Simulation summary

* Cl→Ir substitution (Cl in place of Ir) at the Σ3 (112)[1-10] symmetric tilt GB in CsCl-structure IrAl, one segregated atom for every 0.88 nm² of boundary: r2SCAN meta-GGA (remark: not checked against measurements) Rice-Wang embrittlement energy per solute atom, signed negative for embrittlers and positive for cohesion enhancers, solute at its lowest-energy site on either fracture surface -5.45 eV, change in work of separation per area, solute in the most favourable surface site on either side of the fracture -0.99 J/m², surface binding energy of the solute with respect to a substitutional site in bulk IrAl, most stable site on either fracture surface, negative for binding -6.97 eV
* organosilicate glass (SiCOH) with CH2 as a quarter of its bridges (modelled as Si32C16O48H32), reaction Si-O + NH3 → Si-NH2 + H-O of one molecule with one Si-O bond, at one 1.62 Å bond picked as typical, with the attacked Si bonded to 4 O, and the leaving O to 2 Si at an angle of 136° to the bond: r2SCAN+rVV10 (remark: not checked against measurements; the glass is a bond-switching model) energy of the pre-reaction complex relative to the gas-phase molecule and the bare glass -0.18 eV
* amorphous In-Ga-Zn-O (In:Ga:Zn = 1:3:6), O atom (bonded to 1 Ga and 2 Zn; 2.69 Å from the defect) at an O vacancy holding one H (charge +1; as H on metal; the missing O was bonded to 1 Ga and 2 Zn; nearest metals Ga at 1.8 Å, Zn at 1.9 Å, Zn at 2.3 Å, Zn at 2.6 Å and Ga at 3.3 Å): r2SCAN meta-GGA (remark: not checked against measurements; a learned potential made the glass; without the cell's charged background, about 0.2 eV higher per unit of positive charge; with the core hole its sign may differ) ΔE_B(O 1s, initial state) with respect to the pristine-film O average -0.53 eV, initial-state oxygen 1s core-electron binding energy minus that of the same atom without the defect 0.34 eV
* gas-phase reaction Ir(PF3)4⁻ → Ir(PF3)3 + PF3⁻: ωB97M-V//ωB97X-D3(BJ) (remark: not checked against measurements) 0 K dissociation energy 6.11 eV
* SiH* on Co(0001), 0.85 nm² of surface per periodic cell: r2SCAN+rVV10//rev-vdW-DF2 (remark: not checked against measurements) E_f per adsorbate at 1.2 nm⁻² (average, referenced to SiH4(g) and H2(g)) -0.73 eV
* diamond cubic Si (space group Fd-3m), Co on Si's site, neutral, 1 unpaired electron, 1e20 defects/cm³: HSE06 (partly with r2SCAN force constants) + T-matrix and Boltzmann transport (remark: the same calculation in r2SCAN missed its lab check; leaves out scattering by the defect's spin or reorientation; rough, as its electronic state depends on the k-points) κ_lat(200 K) 62.1 W/mK, κ_lat(400 K) 39.7 W/mK, κ_lat(600 K) 30.4 W/mK
* AlN(0001) with three NH2 and one NH3 per four outermost Al atoms, one on each, surface Al atom (bonded to 3 N, and to F of the adsorbate; 1.9 Å below the adsorbate-free surface's top heavy atom) beside reacted XeF2 (split into Xe (with no bond to the surface), F (with no bond to the surface) and F (on Al)), surface concentration Γ = 1.00 nm⁻²: r2SCAN ΔSCF on r2SCAN+rVV10 geometries (remark: its lab check passed, but had no case like this; the slab has an unscreened polarization field; the slab's own field lowers the top's lines by roughly 0.55 eV against the substrate's; other products may be lower) XPS chemical shift of Al 2p3/2 from the substrate component -0.07 eV, initial-state contribution to the substrate-referenced aluminum 2p3/2 binding-energy shift -0.36 eV
* V_O defect in amorphous InGaZnO4 with a low density of 5.53 g/cm³, simulation cell of 168 atoms, sample ID 6: r2SCAN + transition-state theory (remark: a learned potential made the glass; not checked against measurements) diffusion activation energy of the defect (charge state +2, 100–400 °C) 1.18 eV, log10 of the Arrhenius prefactor of the diffusivity in cm²/s for charge +2 between 100 and 400 °C -1.6
* TiN(111), with a full layer of F in the places of the next N, reaction F* + HfCl4 → Cl* + HfFCl3, 0.93 nm² cell: r2SCAN+rVV10 newly formed Cl-Ti bond length in the product 2.47 Å
* gas-phase dissociation BEtCl2 → BEtCl + Cl: ωB97M-V//ωB97X-D3(BJ) (remark: not checked against measurements) bond cleavage energy at 0 K 5.31 eV
* bare alpha-Al2O3 (0001), F atom (bonded to Mo; F-Mo 1.85 Å) of intact adsorbed MoF6, surface concentration Γ = 0.73 nm⁻²: r2SCAN ΔSCF on r2SCAN+rVV10 geometries (remark: its lab check passed, but had no case like this; partly dissociated, with a bond stretched by over 18%; at best metastable, as a reacted form is lower; a bond of the surface opens; less sure, as electrons probably drifted into a level that the hole pulls down; a charge-transfer final state, so the main line may lie higher) F 1s core ionization energy (relative to the vacuum level of the surface with no adsorbate, calibrated using one experimental peak) 689.86 eV
* monoclinic HfO2(-111) hydroxylated to 2.3 bridged and 2.3 terminal OH groups/nm², F atom (bonded to Cl, and to Hf of the surface) of intact adsorbed ClF3, surface concentration Γ = 0.76 nm⁻²: r2SCAN ΔSCF on r2SCAN+rVV10 geometries (remark: not checked against measurements; partly dissociated, with a bond stretched by over 18%; at best metastable, as a reacted form is lower) initial-state part of the F 1s shift (relative to F bonded to Cl in gaseous ClF3, 1.71 Å from its heavy neighbour) 0.90 eV
* wurtzite AlN with Hf replacing Al at the 180° domain wall on (10-10), zigzag inversion domain boundary IDB*, +4% biaxial strain in the basal plane, charge state +1, one defect per 94 Å² of wall area: HSE06 on r2SCAN+rVV10 geometries (remark: not checked against measurements; uncorrected for its images' field, which can attract the wall) defect–domain-wall binding energy (positive = attractive) 0.123 eV, unsigned energy difference of the defect between the two domains 0.000 eV
* NiSi2 (space group Fm-3m, cubic), point defect V(Si): r2SCAN meta-GGA (remark: not checked against measurements) activation volume for migration 2.8 Å^3, ν_0 (Vineyard) 22 THz, imaginary mode frequency at the transition state (absolute value) 5.2 THz
* Ti + Lu system (two neutral atoms in free space), lowest electronic state found, relative to the separated-atom limit: scalar-relativistic ωB97M-V (remark: not checked against measurements) interaction energy at a separation of 0.7 Å 611.3 eV, interaction energy at a separation of 0.8 Å 356.1 eV, interaction energy at a separation of 0.9 Å 211.6 eV, interaction energy at a separation of 1 Å 129.5 eV, interaction energy at a separation of 1.1 Å 81.26 eV, interaction energy at a separation of 1.2 Å 51.95 eV
* C solute at the fcc Ir Σ7 (321)[-111] STGB, number of solute atoms per unit GB area = 1.21 nm⁻²: DFT (PBEsol) (remark: the same calculation in r2SCAN missed its lab check) lowest segregation energy E_seg,min with respect to the most stable solute site in bulk Ir (negative if bound) -1.38 eV
* adsorbed HfCl4 on clean anatase-TiO2(001), undissociated, 0.78 molecules/nm²: RPBE-D3//r2SCAN+rVV10 (remark: not checked against measurements; the real surface's reconstruction is left out; a bond of the surface opens) adsorption energy (negative if bound) -2.90 eV
* an O vacancy with added H and F near the interface of amorphous SiO2 on amorphous InGaZnO4, 0.8 Å into the amorphous InGaZnO4 from interface 1: HSE06 hybrid DFT (remark: one site in one model; a lower structure may be missing; not checked against measurements) binding energy (positive if bound) relative to a free H atom and a free F atom (charge +2 before and after) 8.03 eV, binding energy (positive if bound) relative to a free H atom and a free F atom (Fermi level at the VBM of amorphous InGaZnO4) 8.03 eV, binding energy (positive if bound) relative to a free H atom and a free F atom (Fermi level at mid-gap of amorphous InGaZnO4) 8.03 eV, binding energy (positive if bound) relative to a free H atom and a free F atom (Fermi level at the CBM of amorphous InGaZnO4) 8.03 eV
* YRhIn (space group P-62m, hexagonal): r2SCAN meta-GGA unit-cell parameter a 7.496 Å, cell parameter along the c axis 3.909 Å
* aqueous cleavage of the As-O bond of As(OH)2-OAs(OH)2 (a cluster model of the native oxide of a III-V compound of As) by H2O2 (keeping its O-O bond), 3 extra explicit H2O, [etchant] = 1 M, direct route, no adduct: PBE0-D3(BJ)/SMD//B3LYP-D4 (remark: this method missed its lab check) ΔG of the reactant complex vs. separated reactants (25 °C) 12.1 kJ/mol, Gibbs energy of the transition state relative to the separated reactants (As-O forms, As-O breaks and H transfer, 25 °C) 79.5 kJ/mol, relative free energy of the product complex (PC) at 25 °C, with the sum of the isolated reactants set to zero 21.5 kJ/mol
* (001) facet of SnF4, reaction Sn* + 4 F* + 2 PMe3(g) → Sn vacancy + SnF4(PMe3)2(g) at a top Sn atom (originally bonded to 6 F), simulation cell with a 1.65 nm² cross-section parallel to the surface: RPBE//r2SCAN+rVV10 (remark: not checked against measurements) energy of the overall reaction per atom removed -0.19 eV
* bond scission of adsorbed CH3C(CH2)NH2 that gives CH3C(CH2)NH* and H* on copper (111): RPBE//rev-vdW-DF2 (remark: not checked against measurements) reaction energy with each species adsorbed separately 0.52 eV
* NH3* dissociation to NH2* + H* on the CoAl(110) surface exposing both Al and Co: r2SCAN+rVV10//rev-vdW-DF2 (remark: the same calculation in rev-vdW-DF2 missed its lab check; the slab's lower magnetic state isn't used) activation energy (E_a) relative to the adsorbed reactant state 0.95 eV, transition-state energy relative to the gas-phase reactant -0.17 eV
* alpha-quartz GeO2 (space group P3_121, trigonal), point defect Ru(Ge), Δμ_i = 0 for all elements, relative to the elemental phases: rev-vdW-DF2 with HSE06 band edges (remark: not checked against measurements) energy of defect formation with the Fermi level at the gap centre 4.00 eV, stable charge state q at midgap E_F 1 e
* the gas-phase reaction Pt(CH2CHCH2)2 → Pt + CH2CHCH2CH2CHCH2: transition-state theory on PBE0-D3(BJ) with Lindemann falloff (remark: the same calculation in ωB97M-V missed its lab check on main-group rates; the saddle lies below the separated products; spin-orbit coupling is treated only roughly; a ground state's spin is unsure; the products need a change of spin) log10 of an upper bound on the rate constant in s⁻¹ at 300 °C, in 100 Pa of N2 -14.9
* dissociation of Mo(NH)(PF3)3* into Mo(PF3)3* and NH* on Mo/N-terminated β-Mo2N(001): rev-vdW-DF2 d_TS(Mo-N), breaking bond 2.72 Å, magnitude of the TS imaginary frequency with the slab atoms held fixed 216 cm-1, q_Bader(ads) at the TS -1.35 e, ΔZPE‡ (forward) -0.05 eV
* porous OSG (SiCOH) with CH3/Si = 2/3 (Si27C18O45H54 cell), reaction Si-O + H2 → Si-H + H-O of one molecule with one Si-O bond, a single typical 1.61 Å bond between the attacked Si (bound to 4 O) and the leaving O (bound to 2 Si, bond angle 143°): r2SCAN+rVV10 (remark: this method missed its lab check on reaction energies; the glass is a bond-switching model) reaction energy relative to the gas-phase molecule and the pristine glass (negative = exothermic) 1.23 eV
* CeO2 (space group Fm-3m, cubic), C1 fluorite lattice, fully relaxed shear along [11-2] on the (111) plane: r2SCAN meta-GGA elastic strain energy per atom at a shear strain of 1.4% 0.7 meV per atom, elastic strain energy per atom at a shear strain of 3.5% 4.4 meV per atom, elastic strain energy per atom at a shear strain of 7% 17.4 meV per atom, elastic strain energy per atom at a shear strain of 10.5% 38.0 meV per atom, elastic strain energy per atom at a shear strain of 14% 65.3 meV per atom, elastic strain energy per atom at a shear strain of 17.5% 98.3 meV per atom
* the aqueous equilibrium [Sb(C2O4)(OH)(H2O)] ⇌ [Sb(C2O4)(OH)2]⁻ + H⁺, ligand, in any protonation state: oxalate: DLPNO-CCSD(T)/CBS//B3LYP-D4 plus ωB97M-V/SMD solvation with no outer waters and a literature proton hydration energy (remark: the same calculation in ωB97M-V/SMD missed its lab check; the method's mean absolute error on like measurements is 4.4 log units) pK_a at 25 °C 3.5
* zinc-blende InAs (space group F-43m), Zn on In's site: r2SCAN+rVV10 with HSE06 band edges + a hydrogenic model with r2SCAN's band mass (remark: spin-orbit coupling matters here, and is left out; this method missed its lab check) ε(1-/0) − E_v 0.02 eV, E_c − ε(1-/0) 0.40 eV [measured: InAs (F-43m): defect level above the valence band 25 meV (for Zn, acceptor), defect level above the valence band 10 meV (for Zn, acceptor)]
* C2H4/monolayer MoS2, freestanding, undissociated, 0.72 molecules/nm²: r2SCAN+rVV10 net QTAIM charge of the adsorbate 0.01 e, ΔE_vac on adsorption -0.04 eV
* HfSiO4 (space group I41/amd), vacancy of Si, net spin 1 μB at charge -3 and 0 μB at charge -4, in a metastable form at charge -4: HSE06 hybrid DFT (remark: one charge is never the lowest (negative U); the carrier changes its orbital on the way; such barriers missed their lab check, and real ones can be far lower) E_b,n (classical, CC diagram, q = -3 before capture) 1.05 eV, nonradiative electron capture barrier in the Marcus approximation, charge state -3 before capture 1.07 eV, hole capture barrier from Marcus theory (initial charge state -4) 0.34 eV